Computed values

HgIn4P4S (R3m), Ge substituting for In (site 2 of 4), 1 in 16 by hybrid DFT (HSE06) → substitution energy 1.44 eV
AlIn2Mg9 (P4/mmm, #123), cadmium-for-magnesium substitution (Cd_Mg) (site 1 of 4), 1 in 36 by r2SCAN+SOC (remark: doubtful: it includes the strain energy of another functional's geometry) → substitution energy -0.07 eV
PdVTe4, bismuth-for-vanadium substitution (Bi_V) in a sheet, 1 in 6 by DFT (PBEsol) → substitution energy 0.91 eV
ZrCu2Zn10 (P-1), Cd substituting for Zn (10-fold site), 1 in 20 by DFT (r2SCAN) → substitution energy 0.83 eV
black P, substitutional bromine impurity (Br_P), 1 in 24 by DFT (r2SCAN) (remark: doubtful: it includes the strain energy of another functional's geometry) → substitution energy 2.27 eV
Ir4Sc2Mg2B (I4/mmm, #139), cadmium-for-magnesium substitution (Cd_Mg), 1 in 8 by hybrid DFT (HSE06) → substitution energy 0.96 eV
Ir3MnLa2 (R-3m, #166), ruthenium-for-iridium substitution (Ru_Ir), 1 in 12 by hybrid DFT (HSE06) (remark: doubtful: it includes the strain energy of another functional's geometry) → substitution energy 1.03 eV
Zr3Y5N8 (R-3m, #166), tantalum-for-zirconium substitution (Ta_Zr), 1 in 6 by PET-OMat-S (machine-learned potential) → substitution energy 1.62 eV